DFT results

Crystal; Space group; Functional; Result
tetragonal AlGa5Zr4; P4/m, tetragonal; r2SCAN meta-GGA; "EFG tensor eigenvalue Vzz for Zr -4.29 ×10²¹ V/m²; EFG asymmetry parameter η at the Zr site 0.76; unsigned quadrupole coupling constant (QCC) of Zr 18.2 MHz; highest Zr NQR frequency 5.02 MHz; EFG tensor eigenvalue Vzz for Al -2.60 ×10²¹ V/m²; EFG asymmetry parameter η at the Al site 0.00"
monoclinic MnK2I4; P2_1/m, monoclinic; r2SCAN+U+rVV10; "EFG tensor eigenvalue Vzz for Mn 1.04 ×10²¹ V/m²; EFG asymmetry parameter η at the Mn site 0.06; unsigned quadrupole coupling constant (QCC) of Mn 8.28 MHz; highest Mn NQR frequency 2.48 MHz"
Na5PaTe5; C2/m; r2SCAN+rVV10; "EFG tensor eigenvalue Vzz for Pa 17.8 ×10²¹ V/m²; EFG asymmetry parameter η at the Pa site 0.18"
Y2Ru5InB2; P4/mbm; r2SCAN meta-GGA; "EFG tensor eigenvalue Vzz for B 0.26 ×10²¹ V/m²; EFG asymmetry parameter η at the B site 0.74; unsigned quadrupole coupling constant (QCC) of B 0.252 MHz; highest B NQR frequency 0.137 MHz"
monoclinic InFe2Sc2; C2/m, monoclinic; r2SCAN meta-GGA; "EFG tensor eigenvalue Vzz for Sc -0.62 ×10²¹ V/m²; EFG asymmetry parameter η at the Sc site 0.87; unsigned quadrupole coupling constant (QCC) of Sc 3.29 MHz; highest Sc NQR frequency 0.647 MHz; EFG tensor eigenvalue Vzz for Fe -3.54 ×10²¹ V/m²; EFG asymmetry parameter η at the Fe site 0.18"
monoclinic InLi4SbO6; C2, monoclinic; r2SCAN meta-GGA; "EFG tensor eigenvalue Vzz for In 4.55 ×10²¹ V/m²; EFG asymmetry parameter η at the In site 0.12; unsigned quadrupole coupling constant (QCC) of In 84.9 MHz; highest In NQR frequency 14.1 MHz; EFG tensor eigenvalue Vzz for Sb -1.44 ×10²¹ V/m²; EFG asymmetry parameter η at the Sb site 0.84"
tetragonal Au2AgCu; I4/mmm, tetragonal; r2SCAN meta-GGA; "EFG tensor eigenvalue Vzz for Cu -0.78 ×10²¹ V/m²; EFG asymmetry parameter η at the Cu site 0.00; unsigned quadrupole coupling constant (QCC) of Cu 4.12 MHz; highest Cu NQR frequency 2.06 MHz; EFG tensor eigenvalue Vzz for Ag -3.11 ×10²¹ V/m²; EFG asymmetry parameter η at the Ag site 0.00"
AlTaO4; C2/m; r2SCAN meta-GGA; "EFG tensor eigenvalue Vzz for Al -0.85 ×10²¹ V/m²; EFG asymmetry parameter η at the Al site 0.44; unsigned quadrupole coupling constant (QCC) of Al 3.02 MHz; highest Al NQR frequency 0.874 MHz; EFG tensor eigenvalue Vzz for Ta 5.93 ×10²¹ V/m²; EFG asymmetry parameter η at the Ta site 0.01"
rhombohedral Ni2Co7Zr3; R-3m, rhombohedral; r2SCAN meta-GGA; "EFG tensor eigenvalue Vzz for Ni -0.95 ×10²¹ V/m²; EFG asymmetry parameter η at the Ni site 0.00; unsigned quadrupole coupling constant (QCC) of Ni 3.74 MHz; highest Ni NQR frequency 1.87 MHz"
tetragonal AgTe2Se; I4mm, tetragonal; r2SCAN+rVV10; "EFG tensor eigenvalue Vzz for Ag 4.08 ×10²¹ V/m²; EFG asymmetry parameter η at the Ag site 0.00; EFG tensor eigenvalue Vzz for Se -18.0 ×10²¹ V/m²; EFG asymmetry parameter η at the Se site 0.00"
monoclinic PuLa2Sr3N6; C2/m, monoclinic; r2SCAN meta-GGA; "EFG tensor eigenvalue Vzz for La 16.1 ×10²¹ V/m²; EFG asymmetry parameter η at the La site 0.38; unsigned quadrupole coupling constant (QCC) of La 80.4 MHz; highest La NQR frequency 17.0 MHz"
rhombohedral Y8CTe3S3; R-3m, rhombohedral; r2SCAN+rVV10; "EFG tensor eigenvalue Vzz for C -0.05 ×10²¹ V/m²; EFG asymmetry parameter η at the C site 0.00; EFG tensor eigenvalue Vzz for Te 7.32 ×10²¹ V/m²; EFG asymmetry parameter η at the Te site 0.38; EFG tensor eigenvalue Vzz for S 0.70 ×10²¹ V/m²; EFG asymmetry parameter η at the S site 0.67"
orthorhombic PtRhRu2; Pmma, orthorhombic; r2SCAN meta-GGA; "EFG tensor eigenvalue Vzz for Rh 1.87 ×10²¹ V/m²; EFG asymmetry parameter η at the Rh site 0.21"
hexagonal AlSc3; P6_3/mmc, hexagonal; r2SCAN meta-GGA; "EFG tensor eigenvalue Vzz for Sc -0.57 ×10²¹ V/m²; EFG asymmetry parameter η at the Sc site 0.64; unsigned quadrupole coupling constant (QCC) of Sc 3.03 MHz; highest Sc NQR frequency 0.622 MHz; EFG tensor eigenvalue Vzz for Al -0.01 ×10²¹ V/m²"
tetragonal Ga4Ru5Sc; P4/mmm, tetragonal; r2SCAN meta-GGA; "EFG tensor eigenvalue Vzz for Sc -0.20 ×10²¹ V/m²; EFG asymmetry parameter η at the Sc site 0.00; unsigned quadrupole coupling constant (QCC) of Sc 1.08 MHz; highest Sc NQR frequency 0.231 MHz"
TlV2Cl6; C2/m; r2SCAN+U+rVV10; "EFG tensor eigenvalue Vzz for Tl -6.26 ×10²¹ V/m²; EFG asymmetry parameter η at the Tl site 0.19; EFG tensor eigenvalue Vzz for V 3.31 ×10²¹ V/m²; EFG asymmetry parameter η at the V site 0.06; unsigned quadrupole coupling constant (QCC) of V 4.16 MHz; highest V NQR frequency 0.892 MHz"